Computed values

We ran mBJ on BaBi₂O₆ in P3̄1m and found that its calculated excess of the least direct gap over the band gap in mBJ is 0.01 eV.

We ran mBJ on Ba₂PdO₃ in Immm and found that its calculated excess of the least direct gap over the band gap in mBJ is 0.35 eV.